Simulation summary

YTa2N4 in Pnma | r2SCAN | crystallographic density Dx 10.26 g cm⁻³ | energy relative to the most stable decomposition products 75 meV/atom | crystal binding energy relative to isolated atoms 7.09 eV/atom | DOS at the Fermi level 0.28 per eV per atom
orthorhombic Sc4Sb3Te in Cmmm, no. 65 | r2SCAN+rVV10 | crystallographic density Dx 5.55 g cm⁻³ | energy relative to the most stable decomposition products 8 meV/atom | crystal binding energy relative to isolated atoms 4.65 eV/atom | DOS at the Fermi level 0.29 per eV per atom
tetragonal Y2Sc2Ga2O in I4/mmm, no. 139 | HSE06 (remark: without scattering by electrons; metallic, and in good metals electrons carry most of the heat; the lattice part leaves out scattering by electrons, so may be too high) | lattice thermal conductivity κa at 300 K (Boltzmann transport, HSE06 hybrid functional) 11.54 W m-1 K-1 | lattice thermal conductivity κb at 300 K from HSE06 BTE calculations 11.54 W m-1 K-1 | κL along c at 300 K (HSE06, phonon BTE) 3.93 W m-1 K-1 | HSE06-BTE average κ_lat at 300 K with no isotope scattering 9.08 W m-1 K-1 | HSE06 BTE lattice thermal conductivity κL in the best-conducting direction at 300 K 11.54 W m-1 K-1
tetragonal MgInGaO4(110) surface in P4122, no. 91 | r2SCAN | surface energy σ 1.33 J m⁻²
Al2O3 in R-3c, temperature: 300 | Boltzmann equation in PET-MAD, on a structure that the potential relaxed and DFT didn't | off-diagonal share of the lattice thermal conductivity at 300 K in an MLIP-based BTE calculation 2.28 % | fractional four-phonon scattering rate Γ4/Γ_tot of heat-carrying phonons at 300 K from the Boltzmann transport equation (BTE) using an ML interatomic potential 4.1 % | phonon mean free path at which the normalized cumulative κL reaches 0.5 (BTE with an MLFF, T = 300 K) 39.2 nm | phonon thermal conductivity along a at 300 K from the BTE with MLIP force constants 29.97 W m-1 K-1 | phononic thermal conductivity κph parallel to the crystallographic b axis at 300 K from the BTE with a machine learning potential (MLP) 29.97 W m-1 K-1 | κL along c at 300 K (MLIP-BTE) 33.78 W m-1 K-1 [observed: thermal conductivity = 0.3 W/(cm K), or 30 W/(m K) (corundum, in the basal plane, 298 K), thermal conductivity = 40 W/(m K) (sapphire, single crystal, along c, 298 K)]
orthorhombic SrLa3Te4 in Cmmm, no. 65 | r2SCAN+rVV10 | average interband ε2 from 800 to 2500 nm 3.6 | mean absorption cross section per unit volume of a small sphere in water at wavelengths from 700 to 1350 nm 24.8 μm² per μm³ | mean absorption cross section per unit volume of a small sphere in water at wavelengths from 400 to 700 nm 12.8 μm² per μm³
orthorhombic SrPtO3(011) surface in Cmcm, no. 63 | r2SCAN | surface energy σ 1.48 J m⁻²
orthorhombic ScRhGe in Pnma, no. 62 | r2SCAN, for the best-conducting or the mean polarisation (remark: above a zero of ε1 at 0.47 eV that is too damped to count) | energy ħω_pl of the lowest plasma resonance (highest-conductivity or mean polarisation) 17.46 eV